First-principles data

TiCrN (P4/nmm), (100)-oriented surface, 4.4 Å thick film | r2SCAN (remark: doubtful) | magnetic moment: 0.54 μB per atom
NaIBr2 (P63/mmc) | r2SCAN | electron effective mass: 0.44 electron masses